Computed values

Within DFT-PBEsol, CdMg3S2Se2 (P3m1) is found to have a volume of 24.8 Å³ per atom.
Within DFT-PBE, InAlO3 (P63/mmc) (at 9 GPa) is found to have an ε(0) of 9.8.